At the DFT (PBEsol) level, BaPbZr2O6 (Pmm2, no. 25) (-0.5% strain applied along the [001] axis) shows a longest distance from Zr to its first shell of neighbours of 2.171 Å and a mean transverse strain of 0.130 %. According to DFT (PBE), Mo3WSi8 (Immm, no. 71) (biaxial ε∥ = +0.5%, (010) plane) has a computed band gap of 0.00 eV.